HSE06 on r2SCAN geometries gives an H atom (neighbours In at 1.76 Å (which has 3 O), In at 2.37 Å (4 O); nearest O at 2.40 and 2.79 Å) at an O vacancy holding one H (charge 0; as H on metal; the missing O was bonded to 3 In; nearest metals In at 2.2 Å, In at 2.3 Å, In at 2.4 Å, Zn at 3.2 Å and In at 3.7 Å) in a-InGaZnO$_4$ (low density, 4.75 g/cc) (remark: not checked against measurements; a learned potential made the glass; it may ionize in a larger cell; this form is never the stable one in HSE06) an isotropic ¹H hyperfine coupling of 12.7 MHz, a principal ¹H hyperfine value (smallest in size) of 10.5 MHz, a principal ¹H hyperfine value (middle in size) of 11.8 MHz and a principal ¹H hyperfine value (largest in size) of 15.9 MHz.